At the vdW-DF3-opt2 level, SnRh₃ (Pm-3m) (remark: doubtful: it includes the strain energy of another functional's geometry) shows an energy relative to the P63/mmc structure of 22.14 meV/atom. According to HSE06, ScSe (P-6m2) (remark: doubtful: it includes the strain energy of another functional's geometry) has an energy relative to the P63/mmc structure of 109.3 meV/atom. At the PET-OMat-S (machine-learned potential) level, MgCN₂ (R-3m) shows an energy relative to the P63/mmc structure of 0.44 meV/atom. According to RPA@r2SCAN, BN (F-43m) has an energy relative to the P63/mmc structure of -11.95 meV/atom. According to r2SCAN-L, SnAu (Pm-3m) (remark: doubtful: it includes the strain energy of another functional's geometry) has an energy relative to the P63/mmc structure of 154.6 meV/atom. According to optB88-vdW, InTi₂N (R-3m) (remark: doubtful: it includes the strain energy of another functional's geometry) has an energy relative to the P63/mmc structure of 31.42 meV/atom. According to PET-OMat-S (machine-learned potential), LaAl3 (Pmmn) has an energy relative to the P63/mmc structure of 37.68 meV/atom. According to HSE06, Hf₂MgC (R3m) (remark: doubtful: it includes the strain energy of another functional's geometry) has an energy relative to the P63/mmc structure of 12.63 meV/atom. According to mBEEF, Hf2InN (R3m) (remark: doubtful: it includes the strain energy of another functional's geometry) has an energy relative to the P63/mmc structure of 14.69 meV/atom. According to RPA@r2SCAN, Sc₂TeSe (P-6m2) has an energy relative to the P63/mmc structure of 74.69 meV/atom. According to LDA, V2AlC (R3m) (remark: doubtful: it includes the strain energy of another functional's geometry) has an energy relative to the P63/mmc structure of 12.57 meV/atom. At the HISS level, 3R-GaCuO₂ (remark: doubtful: it includes the strain energy of another functional's geometry) shows an energy relative to the P63/mmc structure of -0.03 meV/atom.